First-principles data

| crystal | space group | method | remark | E<sub>f</sub> [eV/atom] |
|---|---|---|---|---|
| BaAg<sub>2</sub>GaSn | P4/nmm | mBEEF | doubtful: it includes the strain energy of another functional's geometry | -0.43 |
| Hf6Ti6Al3In | Fmm2 | r2SCAN meta-GGA | - | -0.20 |
| ordered PtTe<sub>0.5</sub>Se<sub>1.5</sub> | Pmc2<sub>1</sub> | r2SCAN meta-GGA | doubtful: it includes the strain energy of another functional's geometry | -0.36 |
| Ti<sub>3</sub>Ru<sub>2</sub>Sn<sub>3</sub> | P-62m | AM05 | doubtful: it includes the strain energy of another functional's geometry | -0.42 |
| WCr | Imma | HSE06 hybrid DFT | doubtful: it includes the strain energy of another functional's geometry | 0.55 |
| Hf2PdH2 | I4/mmm | rev-vdW-DF2 | doubtful: it includes the strain energy of another functional's geometry | -0.55 |
| LiVSe<sub>2</sub> | R3m | PET-OMAD-S+D3(BJ) (machine-learned potential) | - | -0.99 |
| Ta<sub>3</sub>NbAs<sub>2</sub>P<sub>2</sub> | Cm | r2SCAN meta-GGA | - | -0.84 |
| CsKLaBiSe4 | P2/m | SevenNet-0 (machine-learned potential) | - | -1.31 |
| Y2ZrIr3 | P63/mmc | r2SCAN meta-GGA | - | -0.93 |
| ZrSe2I2 | P-1 | vdW-DF | doubtful: it includes the strain energy of another functional's geometry | -1.09 |
| Ag2ZrCl6 | R-3 | r2SCAN meta-GGA | - | -1.44 |
| HfScNi2Al10 | I4/mmm | DFT-LDA | doubtful: it includes the strain energy of another functional's geometry | -0.48 |
| CaZr<sub>4</sub>Zn<sub>5</sub> | P4/mmm | HSE06 hybrid DFT | doubtful: it includes the strain energy of another functional's geometry | -0.25 |
| Sc<sub>2</sub>Pd<sub>2</sub>Ga | Immm | HSE06 hybrid DFT | doubtful: it includes the strain energy of another functional's geometry | -0.97 |
| Hf<sub>3</sub>Ti<sub>2</sub>S<sub>4</sub>Se<sub>6</sub> | Cm | rVV10 | - | -1.34 |
| BaSrNi<sub>2</sub>O<sub>6</sub> | P-6m2 | r2SCAN+rVV10 | - | -2.00 |
| CoMnS<sub>3</sub> | P2<sub>1</sub>/m | PET-OMat-S (machine-learned potential) | - | -0.51 |
| Fe<sub>2</sub>Co<sub>5</sub>Ni<sub>3</sub> | P3m1 | DFT (PBEsol) | - | 0.03 |
| YAlGeO<sub>5</sub> | Pbam | HSE06 hybrid DFT | doubtful: it includes the strain energy of another functional's geometry | -2.93 |
| Ca2SnS3O | Pmc21 | DFT-LDA | doubtful: it includes the strain energy of another functional's geometry | -1.79 |
| Rb<sub>3</sub>IrO<sub>4</sub> | I4/mmm | TM | doubtful: it includes the strain energy of another functional's geometry | -1.26 |
| K2PdSSe | Cm | DFT-LDA | doubtful: it includes the strain energy of another functional's geometry | -1.03 |
| Ti<sub>2</sub>TaCo<sub>3</sub> | Imma | DFT (PBEsol) | - | -0.35 |
| ordered NiGa<sub>0.8</sub>Al<sub>0.2</sub> | P4/mmm | vdW-DF2 | doubtful: it includes the strain energy of another functional's geometry | -0.17 |
| NbSi2C3 | Imm2 | DFT (PBEsol) | - | 0.10 |
| HfTi<sub>3</sub>In<sub>2</sub>Al<sub>2</sub> | I4mm | r2SCAN meta-GGA | - | -0.35 |
| YScAgCu | P4mm | DFT-LDA | doubtful: it includes the strain energy of another functional's geometry | -0.26 |
| MgIn<sub>2</sub>SiO<sub>6</sub> | I4/m | r2SCAN meta-GGA | - | -2.23 |
| Ba<sub>3</sub>ReO<sub>6</sub> | I4/m | MACE-MPA-0 (machine-learned potential) | - | -2.49 |
| Cs2PtF6 | P-3m1 | DFT-LDA | - | -2.49 |
| CsAgSnCl<sub>6</sub> | P312 | DFT (PBEsol) | - | -1.16 |